Computed values

When BaAu2GaAl [P4/nmm] is calculated with HSE06, the calculated bandgap energy is 0.0 eV.